First-principles data

| formula | space group | case | method | remark | calculated band gap Eg [eV] | expt. |
|---|---|---|---|---|---|---|
| Pb5MgTeSe3S2 | I4mm | - | N12 | - | 0.3 | - |
| tetragonal Sn3SiO8 | No. 115 | - | revPBE0 | - | 4.8 | - |
| cubic CaRhP (calcium rhodium phosphide) | No. 198 | (001) facet, 9.2 Å thick film | HSE06 | - | 0.0 | - |
| orthorhombic ZnCu2GeSe3Te | No. 38 | - | HSE06 | - | 0.3 | - |
| monoclinic Ag2RuO2F4 | No. 12 | - | HSE06 | - | 1.9 | - |
| intermetallic Co5Ni2 | - | (001) surface slab, t_film ≈ 11 Å, surface ∥ parent {210}_cubic | PBEsol | - | 0.0 | - |
| TaCo6Si6 | P6/mmm | (10-11) surface, 7.3 Å film | HSE06 | - | 0.0 | - |
| monoclinic Y2BiCu3O6 (yttrium bismuth copper oxide) | No. 12 | - | LDA | - | 2.4 | - |
| monoclinic CsLiPbSe2 (cesium lithium lead selenide) | No. 12 | (010) facet, 9.0 Å thick film | HSE03+SOC | - | 2.1 | - |
| tetragonal ZnCu2CaBa2O6 | No. 123 | (101) facet, 3.7 Å thick film | HSE12s | - | 0.0 | - |
| intermetallic CaMg5Sn6 | - | (010) surface slab, thickness ≈ 14 Å, indexed as {110} in the underlying tetragonal cell | WC | - | 0.0 | - |
| FeIr2Pt | I-4m2 | - | PBEsol+DMFT | - | 0.0 | - |
| Mg4Se2I3Br | Cm | - | HSE06+D3(BJ) | - | 3.4 | - |
| cubic Fe3As (iron arsenide) | No. 221 | (111) facet, 8.3 Å thick film | HSE06 | - | 0.0 | - |
| monoclinic Ba3Zn4Ge2 (barium zinc germanide) | No. 12 | (110) facet, 12.4 Å thick film | HSE06 | - | 0.0 | - |
| tetragonal Co2AlSi (cobalt aluminum silicide) | No. 123 | (110) facet, 15.2 Å thick film | LDA | - | 0.0 | - |
| trigonal Na2ThAs2 (sodium thorium arsenide) | No. 164 | (10-11) facet, 13.7 Å thick film | HISS | - | 0.7 | - |
| CsVMo2O8 (cesium vanadium molybdenum oxide) | - | (10-10) surface slab, thickness of about 15 Å, with substitution of the outermost Mo by W | HISS | - | 2.0 | - |
| tetragonal intermetallic Au4Ag5 | No. 139 | (110) facet, 12.2 Å thick film | r²SCAN | - | 0.0 | - |
| cubic CuSnSb (copper tin antimonide) | No. 216 | - | HISS | - | 0.0 | - |
| monoclinic intermetallic RbLi2AcBi2 | No. 12 | - | DD-r²SCANH | - | 1.4 | - |
| tetragonal intermetallic Sc5PdNi4 | No. 123 | (110) facet, 6.7 Å thick film | PBEsol | - | 0.0 | - |
| Y3Ag8 | C2/m | - | HSE06 | - | 0.0 | - |
| orthorhombic HgSe (mercury selenide) | No. 31 | - | sX-LDA | - | 0.5 | HgSe (F-43m): band gap = 0.0 eV (zero-gap material) |
| MgPtIn4 | I4/mcm | - | r²SCAN | - | 0.0 | - |
| CaPd2InGa | P4/nmm | - | HSEsol | - | 0.0 | - |
| rhombohedral intermetallic Sc4PdNi3 | No. 166 | (10-10) facet, 3.9 Å thick film | LDA | - | 0.0 | - |
| cubic VMn2As (vanadium manganese arsenide) | No. 225 | (110) facet, 8.0 Å thick film | PBEsol | doubtful | 0.0 | - |
| tetragonal intermetallic Mg5PdIn2 | No. 139 | - | HSE06 | - | 0.0 | - |
| rhombohedral La2PbSnO6 (lanthanum lead tin oxide) | No. 146 | - | mBJ | - | 3.4 | - |
| monoclinic Rb2BaSn2Se4 (rubidium barium tin selenide) | No. 12 | (100) facet, 8.1 Å thick film | HSE06 | - | 2.1 | - |
| monoclinic La2PtSi2 (lanthanum platinum silicide) | No. 12 | (010) facet, 4.3 Å thick film | HSE06 | - | 0.0 | - |